Simulation summary

crystal & symmetry & case & functional & result \\
\hline
La$_{4}$IrSe$_{2}$S & No. 10 & (100) facet, outermost layer a half-occupied layer of SeS, subsurface La & r2SCAN+rVV10 & outer atoms move out from slab middle (S) -0.21 Å; outer atoms move out from slab middle (Se) -0.10 Å \\
copper(II) hydrogen phosphate & No. 148 & (11-20) facet, outermost layer O, subsurface PO, O and H & r2SCAN meta-GGA & outer atoms move out from slab middle (O) 0.35 Å \\
YbPo & No. 225 & (111) facet, outermost layer a half-occupied layer of Po, subsurface Yb & r2SCAN+rVV10 & outer atoms move out from slab middle (Po) 0.07 Å \\
BaSrSn & No. 62 & (101) facet, outermost layer BaSn, subsurface Ba & r2SCAN meta-GGA & outer atoms move out from slab middle (Ba) 0.16 Å; outer atoms move out from slab middle (Sn) -0.30 Å \\
ordered Sn$_{0.5}$Ge$_{0.5}$O$_{2}$ & No. 65 & (100) facet, outermost layer O, subsurface SnGeO$_{2}$ & r2SCAN meta-GGA & outer atoms move out from slab middle (O) 0.06 Å \\
GdPd$_{2}$Ge$_{2}$ & No. 139 & (001) facet, outermost layer a half-occupied layer of Gd, subsurface Ge & r2SCAN meta-GGA & outer atoms move out from slab middle (Gd) -0.45 Å \\
PuSn$_{3}$ & No. 221 & (111) facet, outermost layer PuSn$_{3}$, subsurface PuSn$_{3}$ & r2SCAN meta-GGA & outer atoms move out from slab middle (Sn) 0.07 Å; outer atoms move out from slab middle (Pu) -0.13 Å \\
LiMgAsO$_{4}$ & No. 62 & (100) facet, outermost layer Mg, subsurface 2 O & r2SCAN meta-GGA & outer atoms move out from slab middle (Mg) -0.40 Å \\
NbCoAs & No. 62 & (001) facet, outermost layer Co, subsurface As & r2SCAN meta-GGA & outer atoms move out from slab middle (Co) -0.13 Å \\
Y$_{5}$HfN$_{6}$ & No. 12 & (10-1) facet, outermost layer N, subsurface Y$_{5}$HfN$_{4}$ & r2SCAN meta-GGA & outer atoms move out from slab middle (N) -0.13 Å \\
ordered Mg$_{0.6}$Hg$_{0.4}$Se & No. 119 & (1110) facet, outermost layer Mg$_{3}$Hg$_{2}$Se$_{5}$, subsurface Mg$_{3}$Hg$_{2}$Se$_{5}$ & r2SCAN+rVV10 & outer atoms move out from slab middle (Mg) -0.47 Å; outer atoms move out from slab middle (Hg) -0.52 Å \\
NpRh$_{2}$Ge$_{2}$ & No. 139 & (103) facet, outermost layer Rh, subsurface Ge & r2SCAN meta-GGA & outer atoms move out from slab middle (Rh) -0.45 Å \\